DFT results

- AlBiSe in P2₁/m, no. 11: rVV10 ΔHf -0.41 eV per atom
- BaAu3Bi3 in P63/m: WC (remark: doubtful: it includes the strain energy of another functional's geometry) ΔHf -0.35 eV per atom
- Zr₃ZnIn₂ in P4/mmm, no. 123: OFR2 (remark: doubtful: it includes the strain energy of another functional's geometry) ΔHf -0.36 eV per atom
- CaNi₂P₄ in Fddd, no. 70: r2SCAN ΔHf -0.70 eV per atom